* tetragonal Nb₄Si₃GeTe₄ (I4̄2m, tetragonal): MVS calculated band gap 0.0 eV
* monoclinic InGaAlSbP₄ (Pm, monoclinic): DFT-HSE06 energy of formation -0.2 eV per atom
* tetragonal CdZnGe₂Bi₄ (I4̄, tetragonal), (001) plane strained biaxially by -4.5%: optB88-vdW volume 34 Å³ per atom
* Cs2Ta2TeSSe4 (P1): PET-MAD-S 1.6 (machine-learned potential) energy of formation -1.1 eV per atom
* trigonal Mg₂H₂O₃ (P3̄m1, trigonal), -3% strain along the [112̄0] axis, no transverse cell relaxation: PET-OMAD-S+D3(BJ) (machine-learned potential) lowest optical phonon at the zone centre (negative if imaginary) -148.9 cm⁻¹
* tetragonal CdZnGeS₄ (I4̄, tetragonal): mBEEF calculated smallest direct gap 2.603 eV
* trigonal HgMgSe₂ (P3m1, trigonal): DFT-PBEsol volume 28 Å³ per atom
* Cs4AuCl3 (Pm-3m): N12-SX mean electron mass 0.67 electron masses
* CuPt-ordered Ga₂PAs, (0001) plane strained biaxially by +1%: TPSSh calculated smallest direct gap 1.610 eV [expt.: GaP0.5As0.5 (alloy, F-43m): smallest direct gap 2.04 eV (polycrystal, 1e+17 carriers per cm³, 300 K, electroreflectance)]
* tetragonal Sr₅Ga (P4/mmm, tetragonal): DFT-PBEsol bulk modulus 16 GPa
* TaWMoAs3 (R3): DFT (LDA) density of states within about 0.2 eV of the Fermi level 0.593 states/eV per atom
* CsK2Rb2F5 (C2/m): r²SCAN+D3(BJ)-ATM volume 22 Å³ per atom
* Cd5SeTe4 (I-4): r²SCAN+rVV10 mean electron mass 0.09 electron masses
* cubic AgNiP (F4̄3m, cubic): DFT-PBEsol elastic constant C44 20.01 GPa, Poisson's ratio (Hill average) 0.410, longitudinal speed of sound in a polycrystal 4.865 km/s, transverse speed of sound in a polycrystal 1.897 km/s, elastic Debye temperature 261.9 K
* CaY2Cu (P4/mmm): TM volume 28 Å³ per atom
* orthorhombic Rb₃KI₄ (Cmmm, orthorhombic), (001) plane strained biaxially by -2%: DFT-PBEsol volume 46 Å³ per atom